formula  symmetry  case  method  remark  result
HgZn3S2Se2  #38  Sb-for-S substitution (Sb_S) (next to 4 Zn), 12.5% Sb  HSE06  doubtful: a missing or small moment may come from starting with too little spin, or none  calculated HOMO-LUMO energy gap ΔEHL 0.000 eV; cell spin magnetic moment 0.000 Bohr magnetons; largest on-site spin moment 0.000 Bohr magnetons
In4TeSeS2  #156  neutral In on the S site (In_S) (site 1 of 2), 32-atom cell  HSE06  -  calculated HOMO-LUMO energy gap ΔEHL 0.000 eV; largest on-site spin moment 0.120 Bohr magnetons
GeSb2S4  #160  -  HSE06@PBE  -  calculated HOMO-LUMO energy gap ΔEHL 0.114 eV
zinc-blende indium mononitride  -  O-for-N substitution (O_N), 1 in 16  vdW-DF-C09  -  calculated HOMO-LUMO energy gap ΔEHL 0.000 eV
2H-molybdenum(IV) telluride  #194  neutral Te interstitial (Te_i), 24-atom cell  r2SCAN+rVV10  doubtful: the cells may differ in a second way, such as a distortion that only some of them made, so their differences needn't come from the stated change  calculated HOMO-LUMO energy gap ΔEHL 0.000 eV
Bi2InSbTe6  -  Pb-for-Bi substitution (Pb_Bi) (site 1 of 2) in a sheet, 1 in 4  HSE03  -  calculated HOMO-LUMO energy gap ΔEHL 0.000 eV
In3GaSe4  #156  Sn-for-Ga substitution (Sn_Ga), 1 in 4  PBE+D3(BJ)  -  calculated HOMO-LUMO energy gap ΔEHL 0.000 eV
CdHg2SeTe2  #156  Br-for-Se substitution (Br_Se), 1 in 4  PBE  -  calculated HOMO-LUMO energy gap ΔEHL 0.000 eV
WMoSi4  P2  Ta substituting for W (site 2 of 3), 1 in 6  PBE  -  calculated HOMO-LUMO energy gap ΔEHL 0.000 eV
Ge7Si  #160  P-for-Ge substitution (P_Ge) (site 3 of 7), 1 in 28  PBEsol  -  calculated HOMO-LUMO energy gap ΔEHL 0.000 eV
Ge7Sn  P3m1  -  PBEsol  -  calculated HOMO-LUMO energy gap ΔEHL 0.000 eV
olivine-type Mg2SnS4  -  Au-for-Mg substitution (Au_Mg) (site 1 of 2), 1 in 8  HSE06@PBE  -  calculated HOMO-LUMO energy gap ΔEHL 0.809 eV; cell spin magnetic moment 0.979 Bohr magnetons; largest on-site spin moment 0.286 Bohr magnetons
Hg2Mg4Se3Te3  #156  neutral Mg on the Hg site (Mg_Hg) (next to 4 Te), 48-atom cell  PBEsol  -  calculated HOMO-LUMO energy gap ΔEHL 0.000 eV
Nb3AsP2  C2  Ge substituting for P (site 2 of 3), 1 in 12  r2SCAN+D3(BJ)-ATM  -  calculated HOMO-LUMO energy gap ΔEHL 0.000 eV
Th2SbO2I  P4mm  Se substituting for I, 1 in 4  AM05  -  calculated HOMO-LUMO energy gap ΔEHL 0.000 eV
BiSbSeTe2  #1  neutral Se interstitial (Se_i), 30-atom cell  PBE+D3(BJ)  -  calculated HOMO-LUMO energy gap ΔEHL 0.000 eV
CdHgZn4Te6  P3m1  neutral Zn-on-Te antisite (site 5 of 6), 36-atom cell  PBE  -  calculated HOMO-LUMO energy gap ΔEHL 0.187 eV
SnSi5  #156  neutral vacancy on the Si sublattice (V_Si) (site 5 of 5), 24-atom cell  WC  -  calculated HOMO-LUMO energy gap ΔEHL 0.000 eV
WMo3S2Se6  #8  Bi-for-Mo substitution (Bi_Mo) (site 1 of 3), 1 in 6  PBE+D3(BJ)  doubtful: the moment doesn't fit the electron count, so bands are partly filled on this k-mesh  calculated HOMO-LUMO energy gap ΔEHL 0.000 eV
Cd2Hg3Se2Te3  #8  neutral vacancy on the Hg sublattice (V_Hg) (site 3 of 3), 30-atom cell  RPBE  -  calculated HOMO-LUMO energy gap ΔEHL 0.000 eV
Hf4SeS3Te4  -  neutral Se on the Te site (Se_Te) (site 1 of 2) in a sheet, 36-atom cell  r²SCAN  -  calculated HOMO-LUMO energy gap ΔEHL 0.000 eV
KHgAs  #194  neutral H at an interstitial site (H_i), 24-atom cell  r²SCAN  -  calculated HOMO-LUMO energy gap ΔEHL 0.000 eV
CuAu-ordered Ga2SbAs  #115  neutral vacancy on the Sb sublattice (V_Sb), 32-atom cell  PBEsol  -  calculated HOMO-LUMO energy gap ΔEHL 0.000 eV
LiMnNbO4  #95  neutral vacancy on the Mn sublattice (V_Mn), 28-atom cell  r²SCAN  -  calculated HOMO-LUMO energy gap ΔEHL 0.381 eV